Calculated properties

an O dangling bond (backed by one Ge) with F in place of the O near the interface of GeO2 on Ge(001), 5.0 Å into the amorphous GeO2 from interface 2 | r²SCAN (remark: one site in one model; not checked against measurements) | reaction energy for passivation exchanging atoms with gas-phase F2 and O2, Fermi level at mid-gap of Ge, exothermic negative: -3.02 eV